rev-vdW-DF2 on r2SCAN+rVV10 geometries predicts that one Cl2 molecule in methylated silica glass (SiCOH) with three Si atoms per methyl group (simulation cell Si$_{30}$C$_{10}$O$_{55}$H$_{30}$) (remark: not checked against measurements; the glass is a bond-switching model) has a solution energy at the lowest site (from the free gas, negative if bound, median over 5 cells) of -0.50 eV. r2SCAN+rVV10 gives Al-doped tetragonal (P42/nmc) HfO$_2$ with Al on 12.5% of cation sites and compensating vacancies on 3.12% of O sites (clamped to the polar phase's (111) plane at -2% biaxial strain, in its own lowest orientation, one quasi-random Hf28Al4O62 cell) (remark: the tetragonal cell is distorted, and is tetragonal only on average) a volume per cation site of 32.38 Å³ and a mean in-plane stress (positive if tensile) of -4.2 GPa. PBEsol predicts that pseudomorphic Pt on Ir(110) (remark: the same calculation in r2SCAN+rVV10 missed its lab check on wetting; the program warned about an electronic state) has a binding energy per atom of the first monolayer against free atoms (positive if bound) of 6.97 eV. r2SCAN gives a Ga atom (bonded to 5 O; 3.98 Å from the defect) at interstitial H (charge -1; as H on metal; nearest metals In at 1.8 Å, Ga at 1.9 Å, Ga at 2.5 Å, Ga at 2.8 Å and In at 3.8 Å) in melt-quenched amorphous InGaZnO$_4$ (quench rate 3 K/ps) (remark: such values missed their lab check; a learned potential made the glass; usually not the lowest form at this charge; includes a lasting rearrangement of the glass) a quadrupole coupling C_Q of ⁷¹Ga of -21.0 MHz and a field-gradient asymmetry η of 0.67. ωB97M-V/SMD//B3LYP-D4 predicts that the Si–N bond-breaking reaction between HF and Si(NH$_2$)$_3$-NHSiH$_3$ (silicon nitride in the cluster approximation) under aqueous conditions (3 further explicit waters, etchant at 1 mol/L, associative path) (remark: this method missed its lab check) has a Gibbs energy of the product complex relative to the separated reactants (25 °C) of -78.0 kJ/mol. RPBE on rescaled r2SCAN geometries gives a free-standing 1.07 nm thick (111) film of NiAl (space group Pm-3m) (13 atomic layers, both faces Al-terminated, with 7.1 H atoms/nm² adsorbed in an ordered layer on the top face) a density of states at the Fermi level (per atom of the conductor) of 0.636 states/(eV atom). LC-ωPBE-D3(BJ)/SMD//B3LYP-D4 gives the aqueous cleavage of the Si-Si bond of SiH2(OH)-SiH3 (a cluster model of silicon) by water (3 further explicit waters, in pure water, direct path with no adduct) (remark: this method missed its lab check; in ωB97M-V/SMD it lies below a neighboring minimum, so is no barrier from that side) a Gibbs energy of the second transition state relative to the separated reactants (2 H transfers, 25 °C) of 89.7 kJ/mol. harmonic transition-state theory on r2SCAN+rVV10//rev-vdW-DF2 predicts that the reaction Mo(CH3NCH2)(N(CH3)2)3* → Mo(N(CH3)2)3* + CH3NCH2* on Mo(321) (remark: the same calculation in rev-vdW-DF2 missed its lab check on barriers) has a log10 of the forward rate constant in s⁻¹ (200 °C) of 9.4, a log10 of the forward rate constant in s⁻¹ (300 °C) of 9.8, a log10 of the forward rate constant in s⁻¹ (400 °C) of 10.1 and a log10 of the backward rate constant in s⁻¹ (300 °C, per site at unit coverages) of -7.6. r2SCAN predicts that a self-supporting film (orientation (110), thickness 0.64 nm) of Al1 Ir1 (space group No. 221) (3 atomic layers, with 7.9 H atoms/nm² adsorbed in an ordered layer on the top face) has a height of H above the film's highest atom of 1.36 Å and a shortest distance from adsorbed H to Ir of 1.62 Å. r2SCAN+rVV10 gives a free-standing fluorite (Fm-3m) CeO$_2$(100) slab with 8 cation layers (bare) (remark: not checked against measurements; the k-mesh can miss a band edge) an ionisation energy (mean of both faces) of 7.21 eV, an electron affinity (mean of both faces) of 5.36 eV and a calculated band gap (counting any surface states) of 1.86 eV. r2SCAN+rVV10 gives a free-standing (111) slab of monoclinic (P21/c) ZrO$_2$ with 5 cation layers (with 1 NH3 taken up on each face per 49 Å² cell) (remark: not checked against measurements) a surface stress along the cell's 7.33 Å edge (positive if tensile) of 4.20 N/m, a surface stress perpendicular to the cell's 7.33 Å edge (positive if tensile) of 1.53 N/m and a magnitude of the shear surface stress along the cell's 7.33 Å edge of 1.09 N/m. ωB97M-V//ωB97X-D3(BJ) predicts that the gas-phase dissociation CuCp(N2)⁻ → CuCp⁻ + N2 (remark: not checked against measurements; a structure keeps a stray imaginary mode; the ion is at best metastable) has a dissociation energy at 0 K of 0.08 eV. harmonic transition-state theory on r2SCAN+rVV10//rev-vdW-DF2 gives the reaction NiCl* + H* → Ni* + HCl* on Si-terminated NiSi2(111) (remark: the same calculation in rev-vdW-DF2 missed its lab check on barriers; the path may rise further; only an estimate, as no saddle converged) a log10 of the forward rate constant in s⁻¹ (200 °C, per site at unit coverages) of 0.0, a log10 of the forward rate constant in s⁻¹ (300 °C, per site at unit coverages) of 2.4, a log10 of the forward rate constant in s⁻¹ (400 °C, per site at unit coverages) of 4.1 and a log10 of the backward rate constant in s⁻¹ (300 °C, per site at unit coverages) of 12.8. PBE0-D3(BJ)/SMD//B3LYP-D4 with no outer waters predicts that the aqueous conversion of [Cu(C3H4N2)2]⁺ (linear, singlet, ligand bound by 2 ring N, protonated at ring N ×2) to [Cu(C3H4N2)2(H2O)]⁺ (T-shaped, singlet, ligand bound by 2 ring N, protonated at ring N ×2) (balanced by liquid water; ligand, in any protonation state: pyrazole) (remark: not checked against measurements) has a standard Gibbs energy change at 25 °C of 11.2 kJ/mol. PBEsol gives a SrTiO$_3$–SrSnO$_3$ perovskite superlattice with (001) orientation (1 and 1 cation planes in turn, stress-free, space group P1, pseudocubic axes a ≤ b) (remark: not checked against measurements; its symmetry isn't settled) a lattice constant a of 3.951 Å, a lattice constant b of 3.963 Å, a lattice constant c of 3.989 Å, a volume per formula unit of 62.47 Å³, a mean bond angle at the anions that join octahedra of 164.2 degrees and a largest deviation of a cell angle from 90° of 0.3 degrees. ωB97M-V//r2SCAN+rVV10 predicts that NbCl5 adsorbed on Si(100)-(2×1), with one OH and one H on each dimer, and every OH on the same side of the row (coverage 0.85 per nm², intact) (remark: not checked against measurements) has an adsorption energy (negative if bound) of -1.51 eV. r2SCAN+rVV10 predicts that the reaction Si-CH3 + H2O → Si-OH + CH4 of one molecule with one Si-CH3 bond in porous organosilicate glass (SiCOH) with two methyl groups to three Si (modelled as Si27C18O45H54) (at one 1.83 Å bond picked for a low transition state, with the attacked Si bonded to 3 O and 1 C, and the leaving C to 3 H and 1 Si at angles of 110°, 110° and 112° to the bond) (remark: this method missed its lab check on reaction energies; the glass is a bond-switching model) has a free energy of reaction (each gas at 1 bar, with the by-product removed to the gas, 25 °C) of -1.09 eV, a free energy of reaction (each gas at 1 bar, with the by-product removed to the gas, 400 °C) of -1.02 eV and a free energy of reaction (each gas at 1 bar, with the by-product removed to the gas, 900 °C) of -0.92 eV. r2SCAN+rVV10 predicts that the band of the Hf-N stretch of N bonded to two C and Hf (mixed with the rock of CH3 bonded to N; one mode per cell) at the reacting site before the step O-Hf(C5H5)(NMe2)2* → O-HfH(C5H5)(NMe2)* + MeN=CH2 (earlier: HfCp(NMe2)3 binds at O-H and loses NMe2 as HNMe2) on α-cristobalite SiO$_2$(101) surface with 4.9 single silanol groups per nm² (1.6 nm² cell) (remark: such values missed their lab check in r2SCAN+rVV10) has a harmonic wavenumber of 546 cm-1 and a harmonic wavenumber with D in place of H of 484 cm-1. RPBE-D3//r2SCAN+rVV10 gives ZnEt2 adsorbed on 4H-SiC(0001), with one H on each top Si atom (coverage 0.64 per nm², intact) (remark: not checked against measurements) an adsorption energy (negative if bound) of -0.44 eV. HSE06 gives an O vacancy in amorphous In-Ga-Zn oxide (In:Ga:Zn = 1:1:4) (156-atom sample no. 5) (remark: a learned potential made the glass; not checked against measurements; the RPA puts such levels lower in energy; corrected for the glass's own relaxation) a transition level below conduction band (+2/0, between each charge's most stable site) of -0.11 eV. r2SCAN+rVV10 predicts that polar orthorhombic (Pca21) Hf0.5Zr0.5O2 with Y on 6.25% of the cation sites and F on 3.12% of the anion sites (stress-free, one quasi-random Hf15Zr15Y2O62F2 cell) has an effective coordination number of O of 3.4, a mean bond length of O of 2.141 Å, an effective coordination number of F of 3.0 and a mean bond length of F of 2.212 Å. optB88-vdW//rev-vdW-DF2 predicts that the adsorbed-state conversion of Ti(NH$_2$)Cl into Ti(HCl)(NH) on (100)-oriented TiN with nitrogen/titanium surface termination (remark: this method puts whole depositions too far uphill) has a reaction energy (each species adsorbed separately) of 3.07 eV. r2SCAN+rVV10//rev-vdW-DF2 gives CH$_2$CHCH surface species on a RuAl(100) slab with aluminum termination (remark: the same calculation in rev-vdW-DF2 missed its lab check) a formation energy (against CH4(g) and H2(g)) of 3.48 eV. r2SCAN+rVV10 predicts that a 5-layer stack of MoS2 in AbA BcB AbA BaB CbC stacking (sites lettered from the bottom, anions in capitals) (remark: not checked against measurements) has a mean electrostatic potential at layer 5's atoms minus layer 4's (from the bottom) of 47.3 mV and an electron transfer upward from layer 4 to layer 5 of -1.69 ×10¹² cm⁻². r2SCAN gives an O atom (bonded to 3 Ga; 3.35 Å from the defect) at interstitial H (charge -1; as a hydroxyl; nearest metals Zn at 2.3 Å, Ga at 2.4 Å, Zn at 2.9 Å, In at 2.9 Å and Ga at 3.0 Å) in amorphous oxide with a metal composition of In:Ga:Zn = 1:2:1 (remark: not checked against measurements; a learned potential made the glass; metals trap two of the electrons, and in HSE06 such forms are almost never as stable as charge +1; includes a lasting rearrangement of the glass; without the cell's charged background, about 0.2 eV higher per unit of positive charge; with the core hole its sign may differ) an initial-state O 1s binding-energy shift (relative to its element's mean in the defect-free film) of 0.11 eV and an initial-state O 1s binding-energy shift (relative to the same atom without the defect) of -0.36 eV. ωB97M-V//ωB97X-D3(BJ) gives gaseous MoS2⁻ (quartet, anion of: molybdenum disulfide) (remark: the doublet is spin-contaminated, so the true gap may differ much) an electronic energy of the doublet relative to the quartet of 0.57 eV. HSE06//r2SCAN+rVV10 predicts that the removal of one surface atom as SiBr4(g) on β-Si$_3$N$_4$(0001) carrying NH$_2$ at 6.0 per nm² and NH at 6.0 per nm², with 6.0 NH$_2$ per nm² converted to Br (1.50 nm² cell) (remark: not checked against measurements; an upper bound) has a removal energy (at the easiest site found, with any ligands taken from the surface) of 7.08 eV. binary-encounter-Bethe (BEB) theory on Hartree-Fock orbitals with an ωB97M-V threshold predicts that gaseous B2(OH)4 (name: tetrahydroxydiboron) (remark: not checked against measurements) has a total electron-impact ionization cross section at 12 eV of 0.0930 Å², a total electron-impact ionization cross section at 15 eV of 0.465 Å², a total electron-impact ionization cross section at 20 eV of 2.03 Å², a total electron-impact ionization cross section at 30 eV of 5.19 Å², a total electron-impact ionization cross section at 50 eV of 8.33 Å² and a total electron-impact ionization cross section at 70 eV of 9.47 Å². r2SCAN predicts that wz-AlN:Mg,W with 6.25% Mg and 2.08% W as percentages of all cation sites (stress-free, one quasi-random Al44Mg3WN48 cell, single domain) (remark: not checked against measurements) has a piezoelectric constant e33 of 1.61 C/m², a piezoelectric constant e31 of -0.58 C/m², a piezoelectric constant e15 of -0.28 C/m² and a piezoelectric constant e31,f of a clamped film of -1.09 C/m². rev-vdW-DF2 gives Cu adsorbed on free-standing single-layer 2H-MoTe$_2$ (remark: the same atoms are lower as another defect; not checked against measurements) a formation energy when neutral (from fcc Cu) of 2.24 eV. LAK on r2SCAN geometries gives an O atom (neighbours Zn at 2.01 Å (which has 4 O), In at 2.13 Å (4 O), In at 2.17 Å (5 O), Zn at 2.24 Å (5 O); 3.65 Å from the defect) at an O vacancy (charge +1; the missing O was bonded to 3 In; nearest metals In at 2.1 Å, In at 2.2 Å, In at 2.6 Å, In at 3.3 Å and Zn at 3.5 Å) in amorphous oxide with a metal composition of In:Ga:Zn = 2:1:2 (remark: a learned potential made the glass; this form is never the stable one in HSE06) a net s spin on the atom (in its PAW sphere) of 0.004 electrons and a net p spin on the atom (in its PAW sphere) of 0.052 electrons. ωB97M-V//PBE0-D3(BJ) gives the gas-phase reaction AlMeCl2 → AlCl2 + Me (remark: not checked against measurements) a bond dissociation enthalpy at 298 K of 359.0 kJ/mol, a Gibbs energy of reaction at 298 K and 1 bar of 314 kJ/mol, a Gibbs energy of reaction at 500 K and 1 bar of 282 kJ/mol and a Gibbs energy of reaction at 700 K and 1 bar of 251 kJ/mol.